Simulation summary

r2SCAN gives a (100) film of Ni2AuGa (around 9 Å in thickness, indices relative to the ordered structure's axes) a density of states within about 0.2 eV of the Fermi level of 0.583 states/eV per atom.
r2SCAN gives a (11-20)-oriented surface of Ba3Sr (P-6m2, no. 187) (film 8.6 angstroms in thickness) (remark: doubtful) a density of states within about 0.2 eV of the Fermi level of 1.444 states/eV per atom.
HSE06 predicts that a (100)-oriented surface of Hf2CrSi2 (P4/mbm, no. 127) (film 16.0 angstroms in thickness) has a density of states within about 0.2 eV of the Fermi level of 0.367 states/eV per atom, a spin polarisation near the Fermi level of -19.34 % and a largest spin moment on one atom of 3.408 μB.
r2SCAN gives the (110) surface of ZrRh5Al4 (P4/mmm) (8.4 Å film) a density of states within about 0.2 eV of the Fermi level of 0.522 states/eV per atom.
r²SCAN+rVV10 predicts that Zr3Co2Ga4 (C2/m, no. 12) has a density of states within about 0.2 eV of the Fermi level of 0.612 states/eV per atom.
optB88-vdW predicts that BaLa2Zn3 (P4/mmm, no. 123) has a density of states within about 0.2 eV of the Fermi level of 0.875 states/eV per atom.
PBEsol gives the (110) surface of La3InGe (Fmmm) (8.7 Å film) a density of states within about 0.2 eV of the Fermi level of 1.094 states/eV per atom.
PBEsol gives a (11-20)-oriented surface of Ti2NbAl3 (P-3m1, no. 164) (film 9.0 angstroms in thickness) a density of states within about 0.2 eV of the Fermi level of 0.886 states/eV per atom.
HSE06 predicts that a (10-10)-oriented surface of La6RhCo (R-3, no. 148) (film 9.7 angstroms in thickness) has a density of states within about 0.2 eV of the Fermi level of 0.878 states/eV per atom.
r2SCAN predicts that the (11-20) surface of MoNi2Si3 (R3m) (3.7 Å film) has a density of states within about 0.2 eV of the Fermi level of 0.566 states/eV per atom.
r²SCAN+D3(BJ) predicts that a sheet of HfSbSe4 (C2/m) (1 layer) has a density of states within about 0.2 eV of the Fermi level of 0.341 states/eV per atom.
PBEsol predicts that a (100) film of CaIrP (about 8 Å thick (on the ordered crystal's own axes), with La for the outermost Ca) has a density of states within about 0.2 eV of the Fermi level of 0.543 states/eV per atom.